Cs3NbO4 [Imm2] (-1.5% biaxial strain in the (001) plane) was studied in DFT-PBEsol, where its electron effective mass equals 0.53 m_e. CsCl-type SrTe (under an applied pressure of 2 GPa) was studied in DFT-HSE06, where its electron effective mass equals 0.35 m_e. Within MS2, Cu2CdSiSe3Te [Cm] is found to have an electron effective mass of 0.10 m_e. Within DFT-PBEsol, Lu₃NbO₇ (lutetium niobium oxide) [Cmcm] (remark: doubtful) is found to have an electron effective mass of 2.33 m_e.